formula; symmetry; functional; result
Mg2Ag5Ga; Pbam; r2SCAN; "mean Bader atomic volume of magnesium 6.0 Å3; mean Bader atomic volume of silver 21.6 Å3; mean Bader atomic volume of gallium 18.2 Å3"
Na2MgIn; F-43m; r2SCAN; "mean Bader atomic volume of sodium 10.7 Å3; mean Bader atomic volume of magnesium 18.0 Å3; mean Bader atomic volume of indium 61.9 Å3"
GaSiP3; Pnma; r2SCAN; "mean Bader atomic volume of gallium 12.8 Å3; mean Bader atomic volume of silicon 8.6 Å3; mean Bader atomic volume of phosphorus 23.3 Å3"
TbWC2; Pnma; r2SCAN; "mean Bader atomic volume of terbium 14.1 Å3; mean Bader atomic volume of tungsten 12.9 Å3; mean Bader atomic volume of carbon 12.7 Å3"
Hf2TaNbGe2; Immm; r2SCAN; "mean Bader atomic volume of hafnium 15.7 Å3; mean Bader atomic volume of tantalum 17.0 Å3; mean Bader atomic volume of niobium 16.0 Å3; mean Bader atomic volume of germanium 22.5 Å3"
Sr8Ag2In; C2/m; r2SCAN; "mean Bader atomic volume of strontium 31.3 Å3; mean Bader atomic volume of silver 61.9 Å3; mean Bader atomic volume of indium 81.2 Å3"
Li3NpV2S6; C2/m; r2SCAN; "mean Bader atomic volume of lithium 3.7 Å3; mean Bader atomic volume of neptunium 18.2 Å3; mean Bader atomic volume of vanadium 10.4 Å3; mean Bader atomic volume of sulfur 26.8 Å3"
GaSeBr7; Pc; r2SCAN+rVV10; "mean Bader atomic volume of gallium 12.6 Å3; mean Bader atomic volume of selenium 18.1 Å3; mean Bader atomic volume of bromine 37.0 Å3"
LaNiIrSnP; P4/nmm; r2SCAN; "mean Bader atomic volume of lanthanum 20.6 Å3; mean Bader atomic volume of nickel 13.0 Å3; mean Bader atomic volume of iridium 22.3 Å3; mean Bader atomic volume of tin 19.6 Å3; mean Bader atomic volume of phosphorus 17.8 Å3"
Ni2TaGa; Fm-3m; r2SCAN; "mean Bader atomic volume of nickel 12.8 Å3; mean Bader atomic volume of tantalum 13.4 Å3; mean Bader atomic volume of gallium 12.9 Å3"
C12H10Cl2CuN2O5; P-1; r2SCAN+rVV10; "mean Bader atomic volume of nitrogen 12.7 Å3; mean Bader atomic volume of hydrogen 4.0 Å3; mean Bader atomic volume of copper 11.5 Å3; mean Bader atomic volume of carbon 8.8 Å3; mean Bader atomic volume of oxygen 17.1 Å3; mean Bader atomic volume of chlorine 29.1 Å3"
Cu3Te2; P4mm; r2SCAN; "mean Bader atomic volume of copper 13.1 Å3; mean Bader atomic volume of tellurium 29.3 Å3"
CrTh3N6; Cmc2_1; r2SCAN; "mean Bader atomic volume of chromium 8.0 Å3; mean Bader atomic volume of thorium 18.8 Å3; mean Bader atomic volume of nitrogen 15.1 Å3"
perovskite holmium manganite; -; r2SCAN+U; "mean Bader atomic volume of holmium 12.5 Å3; mean Bader atomic volume of manganese 7.7 Å3; mean Bader atomic volume of oxygen 12.0 Å3"
Ca2NiAl4Si2; I4/mmm; r2SCAN; "mean Bader atomic volume of calcium 14.4 Å3; mean Bader atomic volume of nickel 31.3 Å3; mean Bader atomic volume of aluminum 8.6 Å3; mean Bader atomic volume of silicon 36.4 Å3"
Na2CoMn2S6; C2/m; r2SCAN; "mean Bader atomic volume of sodium 9.4 Å3; mean Bader atomic volume of cobalt 9.1 Å3; mean Bader atomic volume of manganese 9.5 Å3; mean Bader atomic volume of sulfur 26.2 Å3"